Computed values

## Ag-Zn-Al compound Ag6ZnAl in P-6m2, no. 187
r2SCAN results
calculated bandgap energy: 0.00 eV

## VMoF6 in C2/m
HSE06 results
calculated bandgap energy: 2.33 eV

## La-In compound La2In in P-6m2, no. 187
r2SCAN results
calculated bandgap energy: 0.00 eV

## Ag4As2O5 in Pnna
HSE06 results
calculated bandgap energy: 2.98 eV

## ZnIn2SnP4 (zinc indium tin phosphide) in I-42m, no. 121
HSE06 results
calculated bandgap energy: 1.46 eV

## La3SbN2 in Pmmn
GW (G0W0 from HSE06) results
calculated bandgap energy: 0.32 eV

## Ag4HfTe4 (silver hafnium telluride) in Pbam, no. 55
HSE06 results
calculated bandgap energy: 0.40 eV

## Mg2ZnAs2 (magnesium zinc arsenide) in P3m1, no. 156
HSE06 results
calculated bandgap energy: 1.14 eV